gas-phase protolysis Pt(MeCp)(CH3)3 + PH3 → Pt(MeCp)(CH3)2(PH2) + CH4 / transition-state theory with Eckart tunneling on ωB97M-V//ωB97X-D3(BJ) (remark: this method missed its lab check on rates) / log10 of the reaction probability per collision (100 °C, high-pressure limit): -28.6 / log10 of the reaction probability per collision (200 °C, high-pressure limit): -23.6 / log10 of the reaction probability per collision (300 °C, high-pressure limit): -20.2 / log10 of the reaction probability per collision (400 °C, high-pressure limit): -17.8
gas-phase reaction between SiH(CH3)3 and atomic Cl yielding Si(CH3)3 and HCl by abstraction / transition-state theory with Eckart tunneling on ωB97M-V//ωB97X-D3(BJ) (remark: in ωB97M-V at 300 °C it's limited by collisions, so only an upper bound; overstated, as the saddle lies below the reactants) / log10 of the reaction probability per collision (100 °C, high-pressure limit): 0.0 / log10 of the reaction probability per collision (200 °C, high-pressure limit): 0.0 / log10 of the reaction probability per collision (300 °C, high-pressure limit): 0.0 / log10 of the reaction probability per collision (400 °C, high-pressure limit): 0.0
gas-phase oxidative addition of H2S to PtCl2(CO)2 to form PtH(SH)Cl2(CO)2 / transition-state theory with Eckart tunneling on ωB97M-V//ωB97X-D3(BJ) (remark: this method missed its lab check on rates; may be far slower at low pressure) / log10 of the reaction probability per collision (100 °C, high-pressure limit): -26.5 / log10 of the reaction probability per collision (200 °C, high-pressure limit): -21.8 / log10 of the reaction probability per collision (300 °C, high-pressure limit): -18.7 / log10 of the reaction probability per collision (400 °C, high-pressure limit): -16.5
protolysis Si(CH3)3(N(CH3)2) + PH3 → CH3Si(CH3)2PH2 + HN(CH3)2 (gas phase) / transition-state theory with Eckart tunneling on ωB97M-V//ωB97X-D3(BJ) (remark: this method missed its lab check on rates) / log10 of the reaction probability per collision (100 °C, high-pressure limit): -25.5 / log10 of the reaction probability per collision (200 °C, high-pressure limit): -21.1 / log10 of the reaction probability per collision (300 °C, high-pressure limit): -18.3 / log10 of the reaction probability per collision (400 °C, high-pressure limit): -16.2
gas-phase reaction between SiH2I2 and atomic Br yielding SiHI2 and HBr by abstraction / transition-state theory with Eckart tunneling on ωB97M-V//ωB97X-D3(BJ) (remark: overstated, as the saddle lies below the reactants) / log10 of the reaction probability per collision (100 °C, high-pressure limit): -2.2 / log10 of the reaction probability per collision (200 °C, high-pressure limit): -2.2 / log10 of the reaction probability per collision (300 °C, high-pressure limit): -2.1 / log10 of the reaction probability per collision (400 °C, high-pressure limit): -2.0
exchange reaction NbI5(g) + SiH(CH3)3(g) → NbHI4(g) + SiI(CH3)3(g) / transition-state theory with Eckart tunneling on ωB97M-V//ωB97X-D3(BJ) (remark: not checked against measurements) / log10 of the reaction probability per collision (100 °C, high-pressure limit): -10.4 / log10 of the reaction probability per collision (200 °C, high-pressure limit): -9.5 / log10 of the reaction probability per collision (300 °C, high-pressure limit): -9.0 / log10 of the reaction probability per collision (400 °C, high-pressure limit): -8.6
gas-phase reaction SiCl(CH3)3 + PH3 → CH3Si(CH3)2PH2 + HCl / transition-state theory with Eckart tunneling on ωB97M-V//ωB97X-D3(BJ) (remark: this method missed its lab check on rates) / log10 of the reaction probability per collision (100 °C, high-pressure limit): -26.6 / log10 of the reaction probability per collision (200 °C, high-pressure limit): -21.8 / log10 of the reaction probability per collision (300 °C, high-pressure limit): -18.6 / log10 of the reaction probability per collision (400 °C, high-pressure limit): -16.4
exchange reaction GeH3Cl(g) + BH3(g) → GeH4(g) + BH2Cl(g) / transition-state theory with Eckart tunneling on ωB97M-V//ωB97X-D3(BJ) (remark: not checked against measurements) / log10 of the reaction probability per collision (100 °C, high-pressure limit): -9.8 / log10 of the reaction probability per collision (200 °C, high-pressure limit): -8.5 / log10 of the reaction probability per collision (300 °C, high-pressure limit): -7.6 / log10 of the reaction probability per collision (400 °C, high-pressure limit): -7.0
gas-phase reaction Sn(CH3)2(NH2)2 + NH3 → Sn(CH3)(NH2)3 + CH4 / transition-state theory with Eckart tunneling on ωB97M-V//ωB97X-D3(BJ) (remark: this method missed its lab check on rates) / log10 of the reaction probability per collision (100 °C, high-pressure limit): -26.2 / log10 of the reaction probability per collision (200 °C, high-pressure limit): -21.7 / log10 of the reaction probability per collision (300 °C, high-pressure limit): -18.7 / log10 of the reaction probability per collision (400 °C, high-pressure limit): -16.5
gas-phase abstraction Ir(acac)3 + OH → Ir(CH3C(O)CHC(CH2)O)(acac)2 + H2O, acac: acetylacetonate / transition-state theory with Eckart tunneling on ωB97M-V//ωB97X-D3(BJ) (remark: not checked against measurements) / log10 of the reaction probability per collision (100 °C, high-pressure limit): -3.3 / log10 of the reaction probability per collision (200 °C, high-pressure limit): -3.4 / log10 of the reaction probability per collision (300 °C, high-pressure limit): -3.4 / log10 of the reaction probability per collision (400 °C, high-pressure limit): -3.4
gas-phase ligand exchange Rh(EtCp)(CO)2 + AlH3 → RhH(CO)2 + AlH2(EtCp) / transition-state theory with Eckart tunneling on ωB97M-V//ωB97X-D3(BJ) (remark: not checked against measurements) / log10 of the reaction probability per collision (100 °C, high-pressure limit): -9.7 / log10 of the reaction probability per collision (200 °C, high-pressure limit): -7.2 / log10 of the reaction probability per collision (300 °C, high-pressure limit): -6.5 / log10 of the reaction probability per collision (400 °C, high-pressure limit): -6.2
gas-phase abstraction Rh(EtCp)(cod) + H → Rh(cyclo[C(CHCH3)CHCHCHCH])(cod) + H2, cod: 1,5-cyclooctadiene / transition-state theory with Eckart tunneling on ωB97M-V//ωB97X-D3(BJ) (remark: not checked against measurements) / log10 of the reaction probability per collision (100 °C, high-pressure limit): -4.4 / log10 of the reaction probability per collision (200 °C, high-pressure limit): -4.0 / log10 of the reaction probability per collision (300 °C, high-pressure limit): -3.7 / log10 of the reaction probability per collision (400 °C, high-pressure limit): -3.4